| Formula | Space group | Case | Functional | Remark | Surface energy per unit area [J m-2] |
|---|---|---|---|---|---|
| Mg5YAg6 | P2/m | (001) surface, 7.1 Å film | HSE06 | doubtful: it includes the strain energy of another functional's geometry | 0.84 |
| Sc3Pd2Cu | P-3m1 | (10-10) surface, 11.9 Å film | MACE-MPA-0 (machine-learned potential) | - | 1.22 |